DFT results

[r2SCAN] Pb2OSe (I-42d): min. optical phonon freq. at Γ (imag. as negative) = -138.4 1/cm
[r2SCAN] InYSc6O12 (R-3): min. optical phonon freq. at Γ (imag. as negative) = 114.7 1/cm
[HSE06] Pt3CoSi8 (Pm-3m): min. optical phonon freq. at Γ (imag. as negative) = 101.2 1/cm
[MACE-MPA-0 (machine-learned potential)] C54 Al2Ru, (100) biaxial strain, ε = +1%: min. optical phonon freq. at Γ (imag. as negative) = 122.3 1/cm
[HSE06] Pt3Cd (Pm-3m), on the lattice of Pt3In: min. optical phonon freq. at Γ (imag. as negative) = 112.5 1/cm
[HSE06] L12 Mn3Ge, uniaxial strain ∥ [001]: -2.4% (remark: doubtful): min. optical phonon freq. at Γ (imag. as negative) = 147.2 1/cm
[SevenNet-l3i5 (machine-learned potential)] ZnSr2Se2F2 (P-4m2): min. optical phonon freq. at Γ (imag. as negative) = 64.24 1/cm
[PBEsol] InAgAuPd (Pmmm): min. optical phonon freq. at Γ (imag. as negative) = 88.23 1/cm, dimensionless electron–phonon coupling λ_el-ph = 0.335, mean free path of electrons at room temperature = 11.98 nm
[r2SCAN] BaSe2S (P-42_1m), uniaxial strain ∥ [100]: -2%: min. optical phonon freq. at Γ (imag. as negative) = 64.13 1/cm
[MACE-MPA-0 (machine-learned potential)] K2H6SiO6 (R-3): min. optical phonon freq. at Γ (imag. as negative) = 91.35 1/cm
[MACE-MPA-0+D3(BJ) (machine-learned potential)] yttrium orthoniobate (P2/c): min. optical phonon freq. at Γ (imag. as negative) = 134.7 1/cm
[PBEsol] Al3Mg (I4/mmm), constrained to the VAl3 lattice: min. optical phonon freq. at Γ (imag. as negative) = 233.4 1/cm
[SevenNet-l3i5 (machine-learned potential)] Cu4PtRuMg2 (I4/mmm): min. optical phonon freq. at Γ (imag. as negative) = 26.85 1/cm
[PET-OMAD-S (machine-learned potential)] MnP-type palladium monosilicide (Pnma), (001) biaxial strain, ε = -3%: min. optical phonon freq. at Γ (imag. as negative) = 101.3 1/cm
[PBEsol] InIr2W (P4/mmm): min. optical phonon freq. at Γ (imag. as negative) = 99.14 1/cm, phonon-limited in-plane resistivity ρ_ab at room temperature = 11.31 micro-ohm cm, phonon-limited electrical resistivity ρ_c at room temperature = 8.975 micro-ohm cm, dimensionless electron–phonon coupling λ_el-ph = 0.399, mean free path of electrons at room temperature = 10.79 nm
[HSE06] AgCsI2 (P4/nmm): min. optical phonon freq. at Γ (imag. as negative) = 18.26 1/cm
[r2SCAN] Mo2Co3Cu (R-3m) (remark: doubtful: the cells may be in different spin or electronic states, so their differences needn't come from the stated change): min. optical phonon freq. at Γ (imag. as negative) = 122.5 1/cm
[PBEsol] Cs6Te2SeS (P3): min. optical phonon freq. at Γ (imag. as negative) = 40.59 1/cm, direction-averaged optical dielectric constant = 4.166, isotropically averaged refractive index n(λ → ∞) = 2.041
[r2SCAN] Mn2La2O3S2 (I4/mmm) (remark: not the ground state): min. optical phonon freq. at Γ (imag. as negative) = 46.52 1/cm
[rVV10] Pt2S3Se (Pm): min. optical phonon freq. at Γ (imag. as negative) = 103.9 1/cm
[HSEsol] MgCdSn2P2As2 (P1), -1.5% uniaxial strain along [100]: min. optical phonon freq. at Γ (imag. as negative) = 61.41 1/cm
[r2SCAN] In4Cu2Ni (R-3m), under biaxial strain of +3% in the (0001) plane, other dimensions fixed: min. optical phonon freq. at Γ (imag. as negative) = 61.67 1/cm
[PBEsol] PbZnCu2S4 (I-42m): min. optical phonon freq. at Γ (imag. as negative) = 68.10 1/cm
[HSE06] α-Ti (P63/mmc), +0.5% uniaxial strain along [11-20]: min. optical phonon freq. at Γ (imag. as negative) = 55.06 1/cm